Simulation summary

| crystal | case | theory | remark | result |
|---|---|---|---|---|
| reaction TaI5(g) + SiHCl3(g) → Ta(SiCl3)I4(g) + HI(g) | - | PW6B95-D3(BJ)//ωB97X-D3(BJ) | not checked against measurements | activation enthalpy ΔH‡ at 298 K for the singlet pathway from isolated reactants 95.1 kJ/mol |
| protonolysis reaction Al(CH3)2Cl(g) + HBr(g) → Al(CH3)BrCl(g) + CH4(g) | - | CCSD(T)//ωB97X-D3(BJ) | the same calculation in ωB97M-V missed its lab check on activation energies; its basis overbinds saddles with such heavy atoms, so the barrier is probably too low | activation enthalpy ΔH‡ at 298 K for the singlet pathway from isolated reactants 11.2 kJ/mol |
| the gas-phase protolysis Ni(CH2CHCH2)Cp + CH3C(O)OH → Ni(CH2CHCH2)(CH3C(O)O) + CpH | - | PBE0-D3(BJ)//ωB97X-D3(BJ) | the same calculation in ωB97M-V missed its lab check on activation energies; part of the path wasn't followed, so the barrier may be higher | activation enthalpy ΔH‡ at 298 K for the singlet pathway from isolated reactants 50.6 kJ/mol |
| gas-phase protolysis Al(CH3CH(CH3)O)(CH3)2 + PH3 → Al(CH3CH(CH3)O)(CH3)(PH2) + CH4 | - | r2SCAN-D4//ωB97X-D3(BJ) | the same calculation in ωB97M-V missed its lab check on activation energies | activation enthalpy ΔH‡ at 298 K for the singlet pathway from isolated reactants 72.4 kJ/mol |
| protonolysis reaction TaF5(g) + CH3CH2OH(g) → Ta(CH3CH2O)F4(g) + HF(g) | - | PBE0-D3(BJ)//ωB97X-D3(BJ) | the same calculation in ωB97M-V missed its lab check on activation energies; the saddle lies below the separated products | activation enthalpy ΔH‡ at 298 K for the singlet pathway from isolated reactants -14.0 kJ/mol |
| protonolysis reaction MoF5(g) + H2O2(g) → Mo(OOH)F4(g) + HF(g) | - | r2SCAN-D4//ωB97X-D3(BJ) | the same calculation in ωB97M-V missed its lab check on activation energies; the saddle lies below the separated products | activation enthalpy at 298 K relative to the separated reactants on the doublet surface -26.3 kJ/mol |
| gas-phase reaction CpRu(CO)2(C2H5) + PH3 → Ru(C2H5)(PH2)(CO)2 + C5H6 | - | ωB97M-V//ωB97X-D3(BJ) | this method missed its lab check on activation energies; the saddle lies below the separated products | activation enthalpy ΔH‡ at 298 K for the singlet pathway from isolated reactants 158.0 kJ/mol |
| gas-phase oxidative-addition pathway from IrCl(CO)2 + CH3CH2I to Ir(C2H5)ClI(CO)2 | - | ωB97M-V//ωB97X-D3(BJ) | this method missed its lab check on activation energies; backside and radical paths weren't searched | activation enthalpy ΔH‡ at 298 K for the singlet pathway from isolated reactants 7.1 kJ/mol |
| gas-phase protolysis NiCp2 + HBr → NiCpBr + CpH | - | ωB97M-V//ωB97X-D3(BJ) | this method missed its lab check on activation energies; part of the path wasn't followed, so the barrier may be higher | 298 K activation enthalpy for the triplet channel measured from the separated-reactant asymptote 63.2 kJ/mol |
| protonolysis reaction SiBrI3(g) + HI(g) → SiI4(g) + HBr(g) | - | r2SCAN-D4//ωB97X-D3(BJ) | the same calculation in ωB97M-V missed its lab check on activation energies | activation enthalpy ΔH‡ at 298 K for the singlet pathway from isolated reactants 155.4 kJ/mol |
| the gas-phase protolysis In(CH3)3 + CH3SH → In(CH3S)(CH3)2 + CH4 | - | PW6B95-D3(BJ)//ωB97X-D3(BJ) | the same calculation in ωB97M-V missed its lab check on activation energies | activation enthalpy ΔH‡ at 298 K for the singlet pathway from isolated reactants 35.2 kJ/mol |
| gas-phase oxidative addition Rh(EtCp) + CH3OH → RhH(CH3O)(EtCp) | - | r2SCAN-D4//ωB97X-D3(BJ) | the same calculation in ωB97M-V missed its lab check on activation energies | 298 K activation enthalpy for the triplet channel measured from the separated-reactant asymptote -20.8 kJ/mol |
| insertion channel of the gas-phase SiF2 + Sn(CH3)4 reaction leading to Sn(SiF2CH3)(CH3)3 | - | CCSD(T)//ωB97X-D3(BJ) | the same calculation in ωB97M-V missed its lab check on activation energies; its basis overbinds saddles with such heavy atoms, so the barrier is probably too low | activation enthalpy ΔH‡ at 298 K for the singlet pathway from isolated reactants 79.3 kJ/mol |
| the gas-phase ligand exchange Cu(acac)2 + Si2H6 → CuH(acac) + CH3C(O)CHC(CH3)OSiH2SiH3 | acac: acetylacetonate | PW6B95-D3(BJ)//ωB97X-D3(BJ) | not checked against measurements; the saddle lies below the separated products; a lower saddle may exist | activation enthalpy at 298 K relative to the separated reactants on the doublet surface 71.5 kJ/mol |
| the gas-phase protolysis MoHCp2I + HI → MoCp2I2 + H2 | - | PBE0-D3(BJ)//ωB97X-D3(BJ) | the same calculation in ωB97M-V missed its lab check on activation energies | activation enthalpy ΔH‡ at 298 K for the singlet pathway from isolated reactants 94.6 kJ/mol |
| the gas-phase protolysis Ir(CH2CHCHCH2)Cp + HCOOH → Ir(CH2CHCHCH2)(HCOO) + CpH | - | PW6B95-D3(BJ)//ωB97X-D3(BJ) | the same calculation in ωB97M-V missed its lab check on activation energies | activation enthalpy ΔH‡ at 298 K for the singlet pathway from isolated reactants 142.3 kJ/mol |